| formula | system | functional | remark | result |
|---|---|---|---|---|
| 5L WS2 (AbA BcB AbA BaB AbA) | sites lettered from the bottom, anions in capitals | rev-vdW-DF2 | not checked against measurements | spacing between the facing atomic planes of layers 1 and 2 (from the bottom) 3.051 Å; spacing between the facing atomic planes of layers 2 and 3 (from the bottom) 3.050 Å; spacing between the facing atomic planes of layers 3 and 4 (from the bottom) 3.056 Å; spacing between the facing atomic planes of layers 4 and 5 (from the bottom) 3.056 Å |
| a 5-layer stack of BN in Ab Ca Ab Ca Ac stacking | sites lettered from the bottom, anions in capitals | rev-vdW-DF2 | not checked against measurements | spacing between the facing atomic planes of layers 1 and 2 (from the bottom) 3.269 Å; spacing between the facing atomic planes of layers 2 and 3 (from the bottom) 3.258 Å; spacing between the facing atomic planes of layers 3 and 4 (from the bottom) 3.258 Å; spacing between the facing atomic planes of layers 4 and 5 (from the bottom) 3.285 Å |
| 4-layer MoS2 slab with the stacking sequence AbA BcB CbC BaB | sites lettered from the bottom, anions in capitals | optB86b-vdW | not checked against measurements | spacing between the facing atomic planes of layers 1 and 2 (from the bottom) 3.036 Å; spacing between the facing atomic planes of layers 2 and 3 (from the bottom) 3.057 Å; spacing between the facing atomic planes of layers 3 and 4 (from the bottom) 3.037 Å |
| 5L WSe2 (AbA BcB AbA BaB AcA) | sites lettered from the bottom, anions in capitals | r²SCAN+rVV10 | - | spacing between the facing atomic planes of layers 1 and 2 (from the bottom) 3.278 Å; spacing between the facing atomic planes of layers 2 and 3 (from the bottom) 3.271 Å; spacing between the facing atomic planes of layers 3 and 4 (from the bottom) 3.259 Å; spacing between the facing atomic planes of layers 4 and 5 (from the bottom) 3.279 Å |
| AbA CaC BcB CbC stacked MoSe2 multilayer (layer number N = 4) | sites lettered from the bottom, anions in capitals | r²SCAN+rVV10 | - | spacing between the facing atomic planes of layers 1 and 2 (from the bottom) 3.252 Å; spacing between the facing atomic planes of layers 2 and 3 (from the bottom) 3.244 Å; spacing between the facing atomic planes of layers 3 and 4 (from the bottom) 3.253 Å |